{"compound": "Fddd InOF(101) on R3m GeTe(11-20)", "method": "r²SCAN+rVV10 with HSE06 band edges", "valence offset (film less substrate) [eV]": -3.43, "conduction offset (film less substrate) [eV]": -0.991}
{"compound": "Ag3PS4 (010)/BaF2 (111)", "method": "r²SCAN+rVV10 with HSE06 band edges", "valence offset (film less substrate) [eV]": 3.31, "conduction offset (film less substrate) [eV]": -3.23}